monoclinic Pd6Ba2BSb (C2/m), neutral Ba vacancy, calculated in a cell of 30 atoms
functional: HSE06 hybrid DFT
density of states N(E) averaged over approximately EF ± 0.4 eV: 0.379 states/eV per atom

cubic Ag3Pt (Pm-3m), Pt-site Mo, dopant: Mo, 25%
functional: r²SCAN+D3(BJ)
density of states N(E) averaged over approximately EF ± 0.4 eV: 0.353 states/eV per atom
DOS spin polarization near EF: -3.14 %
net spin magnetisation per cell: 4.222 Bohr magnetons
highest spin moment of any atom: 3.245 Bohr magnetons

tetragonal Al3CuCo3Ru (P4mm)
functional: HSE12s
density of states N(E) averaged over approximately EF ± 0.4 eV: 0.271 states/eV per atom
DOS spin polarization near EF: -19.66 %
highest spin moment of any atom: 2.384 Bohr magnetons

cubic Sn4Pt4Ba3 (I-43m)
functional: optB88-vdW
density of states N(E) averaged over approximately EF ± 0.4 eV: 0.622 states/eV per atom